Calculated properties

Within ωB97M-V//PBE0-D3(BJ), gaseous [MoI4]2 (remark: a ground state's spin is unsure) is found to have an energy of the broken-symmetry singlet relative to the quintet of 0.9 kJ/mol.